Simulation summary

Task: estimate the r2SCAN+rVV10 result for a free-standing Hf$_{0.5}$Zr$_{0.5}$O$_{2}$ slab (parent phase: antipolar orthorhombic Pbca, orientation: (210), cation layers: 5) (indexed on a 10.0 × 5.2 × 5.1 Å cell, Hf and Zr in alternate planes, bare) (remark: not checked against measurements).
Answer: ECoN in cation layer 1 (numbered from the side with the higher vacuum level) 4.5, ECoN in cation layer 2 (numbered from the side with the higher vacuum level) 6.6, ECoN in cation layer 3 (numbered from the side with the higher vacuum level) 6.9, ECoN in cation layer 4 (numbered from the side with the higher vacuum level) 6.6 and ECoN in cation layer 5 (numbered from the side with the higher vacuum level) 5.3

Task: estimate the r2SCAN+rVV10 result for a free-standing (-101) film of 8 cation layers cut from monoclinic (P21/c) ZrO2 (in-plane lattice relaxed, with areas as cut, bare) (remark: not checked against measurements).
Answer: ECoN in cation layer 1 from the surface (mean of both sides) 4.8, ECoN in cation layer 2 from the surface (mean of both sides) 6.8, ECoN in cation layer 3 from the surface (mean of both sides) 6.8 and ECoN in cation layer 4 from the surface (mean of both sides) 6.8

Task: estimate the r2SCAN+rVV10 result for a free-standing HfO$_{2}$ slab (parent phase: antipolar orthorhombic Pbca, orientation: (100), cation layers: 6) (indexed on a 10.0 × 5.2 × 5.0 Å cell, at +3% biaxial strain, bare) (remark: not checked against measurements; it may have no barrier to the lower form; only metastable).
Answer: ECoN in cation layer 1 from the surface (mean of both sides) 5.2, ECoN in cation layer 2 from the surface (mean of both sides) 6.8 and ECoN in cation layer 3 from the surface (mean of both sides) 6.8